DFT results

We ran r²SCAN+SOC on Ba2ZnSb2 (Cmc21) and found that its depth of the split-off band below the valence-band maximum is 0.46 eV, its valence-band spin-splitting energy is 15 meV, its coefficient α of the SOC-induced valence-band spin splitting is 0.51 eV Å, its conduction-electron spin splitting is 12 meV and its conduction-band spin-splitting coefficient α is 0.41 eV Å.
We ran r2SCAN on ScInO (R-3m) and found that its plasma frequency is 4.58 eV, its r.m.s. Fermi speed is 5.69 ×10⁵ m/s, its ρ0 × λ is 17.5 ×10⁻¹⁶ Ω m², its ωp,min is 1.60 eV, its maximum plasma energy ħω_p is 5.50 eV and its ρλ along the most favorable axis is 13.3 ×10⁻¹⁶ Ω m².
We ran r²SCAN+rVV10 on monoclinic CdF2·2H2O (C2/m, no. 12) and found that its mean Bader effective charge QB of Cd is 1.49 e, its mean Bader effective charge QB of O is -1.27 e, its mean Bader effective charge QB of H is 0.65 e and its mean Bader effective charge QB of F is -0.78 e.
When cubic perovskite rubidium lead fluoride is calculated with r2SCAN, the calculated minimum direct band gap is 3.34 eV and the calculated Eg^SOC is 2.13 eV.
When orthorhombic W2MnB2 (Immm, no. 71) is calculated with r²SCAN+SOC, the mL(W) with spins along the c direction is 0.006 μ_B, the mL(Mn) with spins along the c direction is 0.090 μ_B, the W orbital moment for magnetization along the a axis is 0.001 μ_B and the Mn orbital moment for magnetization along the a axis is 0.118 μ_B.
We ran r²SCAN+rVV10 on C12H12Br2N8 (C2/c) and found that its effective mass of electrons is 8.80 m₀.
When cubic Y3ZrO (Pm-3m, no. 221) is calculated with r2SCAN, the ⟨V_Bader⟩(Y) is 20.5 Å3, the ⟨V_Bader⟩(Zr) is 41.5 Å3 and the ⟨V_Bader⟩(O) is 13.6 Å3.
When tetragonal Y5Ag4Au (P4/mmm, no. 123) is calculated with r2SCAN, the ε2 at 0.5 eV excluding the intraband (Drude) term is 54, the ε2 at 0.75 eV excluding the intraband (Drude) term is 53, the ε2 at 1 eV excluding the intraband (Drude) term is 24, the ε2 at 1.25 eV excluding the intraband (Drude) term is 9.8, the ε2 at 1.5 eV excluding the intraband (Drude) term is 6.3 and the ε2 at 2 eV excluding the intraband (Drude) term is 5.7.
When triclinic C16H12F3NO4 (P-1, no. 2) is calculated with r²SCAN+rVV10, the formation enthalpy is -0.44 eV per atom.
We ran r2SCAN on tetragonal Mg3Si2 (P43212, no. 96) and found that its main component Vzz of the EFG tensor at Si is 1.61 ×10²¹ V/m² and its EFG asymmetry parameter η at the Si site is 0.69.
We ran r²SCAN+rVV10 on monoclinic RbKTeSe4 (Cm, no. 8) and found that its n-type DOS effective mass is 1.5 m₀, its CB effective density of states at 300 K is 4.8e+19 cm⁻³, its energy separation between the two lowest conduction bands is 0.64 eV, its mh* is 0.62 m₀, its effective hole mass for density of states calculations is 0.84 m₀ and its valence-band effective DOS at 300 K is 1.9e+19 cm⁻³.
We ran r²SCAN+rVV10 shifted to the HSE06 gap on monoclinic K3La2YSe6 (C2/m, no. 12) and found that its direct absorption onset at α = 1 μm⁻¹ is 3.38 eV, its calculated absorption onset relative to the band gap is 0.46 eV, its direct absorption onset at α = 10 μm⁻¹ is 3.52 eV, its optical absorption coefficient for vertical transitions at a wavelength of 589 nm is 0.00 per μm and its theoretical maximum power conversion efficiency of a 0.5 μm thick solar cell from direct absorption is 1.6 %.
When cubic KY3F10 is calculated with r2SCAN, the VB1–VB2 splitting is 0.00 eV.
When monoclinic PbInBr3 (P21/m, no. 11) is calculated with HSE06, the calculated bandgap is 2.71 eV.
We ran r2SCAN on tetragonal SrTc2F11 (I4/mcm, no. 140) and found that its nearest-neighbour bond length d(Tc–F) is 1.82 Å and its nearest-neighbour bond length d(Sr–F) is 2.53 Å.
We ran r2SCAN on hexagonal SrYZn4 (P6/mmm, no. 191) and found that its nearest-neighbour spacing d(Zn–Zn) is 2.62 Å, its nearest-neighbour bond length d(Y–Zn) is 3.01 Å and its nearest-neighbour bond length d(Sr–Zn) is 3.47 Å.